DFT results

Crystal, Space group, Functional, Mean atomic volume [Å³/atom]
tetragonal ordered Hf₀.₂₅Zr₀.₇₅O₂, "P4̄2m, #111", r2SCAN, 11.2